Simulation summary

r2SCAN+U gives Cs2MgMnF6 (space group R3m) a nearest-neighbour Mg–F distance of 1.98 Å, a nearest-neighbour Mn–F distance of 2.10 Å and a nearest-neighbour Cs–F distance of 3.01 Å.

DFT (r2SCAN) gives MnNi14Sb (space group P4/mmm) a first-neighbor distance r(Ni–Ni) of 2.44 Å, a nearest-neighbour Mn–Ni distance of 2.52 Å and a nearest-neighbour Ni–Sb distance of 2.52 Å.